Computed values

WMoS$_{4}$, freestanding sheet, strained +1.5% along both in-plane axes; DFT-PBEsol; electron affinity: 4.26 eV
InAlO$_{3}$ (Cm), [001] axis strained by -2.25%, remaining dimensions unchanged; PW91; mean electron effective mass: 0.26 electron masses
W$_{2}$MoGe$_{3}$Si$_{3}$ (Cm), ε_[001] = +1.5%, uniaxial; LAK; density of states within about 0.2 eV of the Fermi level: 0.082 states/eV per atom
Ag2MgZnH6 (Fm-3m); DFT-PBEsol; density of states within about 0.2 eV of the Fermi level: 0.071 states/eV per atom
Mn6PtNiN2 (No. 123); DFT (LDA); formation energy: -0.36 eV per atom
HfSSe (C2/m); r2SCAN+rVV10; theoretical band gap: 0.90 eV
rock salt vanadium(II) oxide; DFT (r2SCAN); density of states within about 0.2 eV of the Fermi level: 1.190 states/eV per atom; mean Fermi velocity: 4.142 10⁵ m/s
LiTaO3 (R-3c); DFT-PBE (remark: without LO-TO splitting); highest zone-center phonon frequency: 884 cm⁻¹